With r2SCAN, we obtain for In6 Lu3 Y7 in P-62m a mean atomic volume of 28.8 Å^3/atom.
With phonons alone in r2SCAN, at 300 K, we obtain for Al1 Li1 Zn2 in P-3m1 an electron mean free path λ at 300 K (r2SCAN) of 12.9 nm.
Calculations on NaLiAl2Te4 in I-4 with HSE06 yield a calculated minimum direct band gap of 3.26 eV.
With r2SCAN+rVV10, we obtain for As2 Ge1 S1 in Pmn21 an electron DOS mass of 0.42 m_e, an electron effective mass in the lightest direction of 0.12 m_e, a maximum directional electron effective mass of 1.29 m_e, an energy separation to the next conduction band at the CBM of 1.63 eV, a DOS effective mass m_d* for holes of 1.28 m_e and an effective hole mass m_h* along the direction of smallest mass of 0.24 m_e.
With r2SCAN+rVV10, we obtain for AgTi3S6 in R-3 a max. eigenvalue of the ω_p tensor of 2.66 eV and a plasma frequency spread Δω_p (max − min) of 1.40 eV.
Calculations on I2 Mg1 O6 in P21 with r2SCAN yield a largest squared coupling factor of the longitudinal thickness mode of 42.4 %, a maximum longitudinal piezoelectric strain coefficient of 41.3 pC/N, a highest longitudinal piezoelectric stress constant of 1.24 C m⁻², a largest thin-film transverse piezoelectric coefficient e31,f of 0.28 C m⁻², a maximum piezoelectric voltage constant g_33 of 464.7 mV m/N and a highest thin-film figure of merit for energy harvesting (e31,f²/ε) of 0.9 GPa.
With HSE06+D3, we obtain for TlVO3 in R-3 a mean atomic volume of 15.5 Å^3/atom.
Calculations on Al1 La1 Pb1 in I41md with r2SCAN yield a net magnetic moment μ of 0.00 μB/atom.
Calculations on O3 Re1 in P6/mmm with r2SCAN yield a ρ_calc of 6.74 g/cm3, an energy relative to competing phases of 71 meV/atom, a cohesive energy of 5.71 eV/atom and a N(E_F) of 0.45 per eV per atom. When O3 Re1 (Pm-3m) is measured, the density is 7.43 g/cm³.
With r2SCAN+rVV10, we obtain for Na1 Nb1 S2 in P63/mmc a net magnetic moment μ of 0.00 μB/atom.
With r2SCAN, we obtain for B4 Ca4 K3 Li1 O12 in R3 an electronic contribution to the dielectric constant of 2.50, a min. optical phonon freq. of 73 cm-1, a frequency of the highest optical mode at the Γ point (LO–TO splitting included) of 1379 cm-1 and a polar coupling factor 1/ε(∞) − 1/ε(0) of 0.254.
With r2SCAN, from the optical spectrum, we obtain for Al6 Ba1 Ge2 in P4/mmm a Drude plasma frequency of 5.74 eV.
Calculations on Cs1 I6 Ta1 in R-3 with r2SCAN yield an E_f of -0.88 eV/atom.
Calculations on Se1 Te2 Tl2 in Pnma with r2SCAN yield a ρ_calc of 7.33 g/cm3, an energy relative to competing phases of 13 meV/atom and a cohesive energy of 2.51 eV/atom.
With r2SCAN with the coupling to phonons, we obtain for La2TlH2 in I4/mmm an electronic specific heat coefficient γ calculated with r2SCAN of 5.49 mJ/(mol K²).
With r2SCAN+rVV10, we obtain for Ba4 Cd3 Pt1 in Im-3m a mean atomic volume of 33.7 Å^3/atom.
With r2SCAN+rVV10, we obtain for As1 Be3 P1 in I212121 a ρ_calc of 3.19 g/cm3, an energy relative to competing phases of 4 meV/atom and a cohesive energy of 3.90 eV/atom.
Calculations on HgO in I4/mmm with rev-vdW-DF2 yield a ρ_calc of 12.35 g/cm3, an energy relative to competing phases of 144 meV/atom and a N(E_F) of 0.33 per eV per atom. When HgO (montroydite, orthorhombic, Pnma) is measured, the density is 11.14 g/cm³.
Calculations on Li2 Mg1 S4 Si1 in I-42m with time-dependent r2SCAN yield a main EELS peak energy (TDDFT) of 18.1 eV.
With PBEsol with the coupling to phonons, we obtain for As2 K1 Pt2 Y1 in P63/mmc a Sommerfeld coefficient of 15.18 mJ/(mol K²).
With r2SCAN, we obtain for Ba1 P2 Pb2 in P-3m1 a calculated minimum direct band gap of 0.36 eV.
With rev-vdW-DF2, we obtain for Y2(CN2)3 in C2/m a calculated minimum direct band gap of 2.54 eV.
With r2SCAN+rVV10, we obtain for O2 Se1 in P41212 a ρ_calc of 4.41 g/cm3, an energy relative to competing phases of 54 meV/atom and a cohesive energy of 3.50 eV/atom. In experiments on O2 Se1 (selenolite, P42/mbc), the density is 4.162 g/cm³.
With r2SCAN+rVV10, we obtain for Br3 Nb1 in P63/mcm a maximum local magnetic moment of 1.00 μB and a spontaneous magnetization of 0.00 T.
Calculations on Pa1 Se1 in C2/m with r2SCAN yield a ρ_calc of 10.56 g/cm3, an energy relative to competing phases of -28 meV/atom, a cohesive energy of 5.81 eV/atom and a N(E_F) of 0.92 per eV per atom.
With r2SCAN+rVV10, averaged at 300 K, we obtain for HgZn3Se4 in Pmm2 a direction-averaged hole mass of 0.57 m_e.
Calculations on B1 Li1 O2 in C2 with r2SCAN (remark: without LO-TO splitting) yield a highest optical phonon frequency at Γ of 1430 cm-1.
Calculations on Be4 Se5 Zn1 in Imm2 (temperature: 300, bands: hse06, carriers: holes, doping: 19) with phonons at Γ and the response to a field (r2SCAN) yield a relative permittivity ε_r (static, AMSET input) of 8.0 and an effective POP energy of 51 meV.
Calculations on Ba1 P2 Sn2 in R-3m with r2SCAN yield an E_f of -0.59 eV/atom.
With r2SCAN+rVV10, we obtain for Au1 Br4 Na1 in I4/mcm (remark: without LO-TO splitting) a highest optical phonon frequency at Γ of 233 cm-1.
Calculations on cubic perovskite TlCdF3 with r2SCAN yield an electronic contribution to the dielectric constant of 3.04, a lowest zone-center optical phonon frequency of -45 cm-1 and a frequency of the highest optical mode at the Γ point (LO–TO splitting included) of 464 cm-1.
Calculations on Au3 In1 in Pmmn with r2SCAN yield a ρ_calc of 15.92 g/cm3, an energy relative to competing phases of 1 meV/atom, a cohesive energy of 3.31 eV/atom and a N(E_F) of 0.31 per eV per atom.